Computed values

compound; symmetry; system; functional; remark; ⁶⁹Ga isotropic hyperfine coupling [MHz]; b(⁶⁹Ga) (axial hf term, A∥ = a + 2b) [MHz]
wurtzite GaN; P63mc; Ir on Ga's site, charge +1, spin 1/2, about Cs symmetry, nucleus: Ga with 4 N at 1.93 to 1.94 Å, 3.26 Å from the atom with the most spin, mean of 2 alike; PBEsol on HSE06 geometries; the isotropic part lacks core polarization; 39.3; 3.93
GaP; -; Nb_{Ga} defect, charge +1, spin 1/2, about D2d symmetry, nucleus: Ga with 4 P at 2.35 to 2.38 Å, 3.91 Å from the atom with the most spin, mean of 8 alike; r2SCAN on HSE06 geometries; "the isotropic part lacks core polarization; in a test radical the isotropic part was over 25% off the all-electron value"; 95.6; 4.77
zinc-blende GaAs; F-43m; Co on Ga's site, charge -1, spin 3/2, about Td symmetry, nucleus: Ga with 4 As at 2.45 to 2.46 Å, 6.92 Å from the atom with the most spin, mean of 12 alike; DD-PBE0 on HSE06 geometries; the isotropic part lacks core polarization; 1.46; 0.09
β-Ga2O3; C2/m, #12; Zn_{Ga}-Al_{Ga} pair, charge 0, spin 1/2, on the Ga site with 4 O at a mean 1.84 Å and the Ga site with 6 O at a mean 2.00 Å, about C1 symmetry, nucleus: Ga with 4 O at 1.81 to 1.91 Å, 1.91 Å from the atom with the most spin; r2SCAN on HSE06 geometries; "the isotropic part lacks core polarization; in a test radical the isotropic part was over 25% off the all-electron value"; -65.0; -1.34